Computed values

[r2SCAN+rVV10] SnSiGe2 (Pm) (remark: doubtful: it includes the strain energy of another functional's geometry): energy of mixing from SnGe3 and SnSi3 in the R3m structure = 1.560 meV/atom